{"formula": "VFeRuAl", "sg": "F-43m", "xc": "HSE06", "theoretical smallest valence-to-conduction band separation at the same k-point [eV]": 1.04, "theoretical E_g (with SOC) [eV]": 0.71, "theoretical smallest direct gap including spin–orbit coupling (SOC) [eV]": 1.00}
{"formula": "W2MnB2", "sg": "P4/mbm, no. 127", "xc": "r²SCAN", "electronic density of states at the Fermi level N(E_F) [per eV per atom]": 0.33}
{"formula": "TaSeS", "sg": "R3m, no. 160", "xc": "r²SCAN+rVV10", "unscreened intraband plasma energy [eV]": 2.24, "minimum unscreened ħω_p over polarizations [eV]": 0.47, "energy of the lowest plasmon mode [eV]": 0.80, "threshold photon energy ħω_ib for interband absorption [eV]": 1.34, "width of the transparency window above the plasmon [eV]": 0.54, "solar absorptance α_s (opaque) [%]": 70}
{"formula": "PdPt4B", "sg": "C2/c, no. 15", "xc": "r²SCAN", "ΔH_f [eV/atom]": -0.2}
{"formula": "CsGeSbTe3", "sg": "P2_1/m, no. 11", "xc": "r²SCAN+rVV10", "E(VB) − E(VB−1) [eV]": 0.27}
{"formula": "KH4F5", "sg": "I41/a", "xc": "r²SCAN", "d_NN(H–F) [Å]": 0.97, "d_NN(K–F) [Å]": 2.72}
{"formula": "Sr6SbAs2P", "sg": "P2_1/c, no. 14", "xc": "r²SCAN+rVV10", "hole effective mass along the b axis [m0]": 2.4, "valence-band hole effective mass at an angle of 13° to the reciprocal axis a* [m0]": 3.1, "hole band mass in a direction inclined at 13° to [001] [m0]": 3.3}
{"formula": "Pd8Al2Sb", "sg": "C2/m, no. 12", "xc": "r²SCAN", "magnitude of C_Q(Sb) [MHz]": 137, "maximum antimony nuclear quadrupole resonance (NQR) frequency [MHz]": 40.5}
{"formula": "Ca3Au2Si4", "sg": "C2/m", "xc": "r²SCAN", "Bader volume averaged over Ca sites [Å³]": 14.0, "Bader volume averaged over Au sites [Å³]": 30.4, "Bader volume averaged over Si sites [Å³]": 22.8}
{"formula": "YSc5In3", "sg": "P6_3/mcm, no. 193", "xc": "r²SCAN", "ΔH_f [eV/atom]": -0.5}
{"formula": "Cs2AgBr7", "sg": "I4/mmm", "xc": "r²SCAN+rVV10", "effective hole mass parallel to the ab plane [m0]": 0.080, "effective hole mass along the crystallographic c axis [m0]": 0.59}
{"formula": "DyIrGe", "sg": "Pnma, no. 62", "xc": "r²SCAN", "incompressibility [GPa]": 148}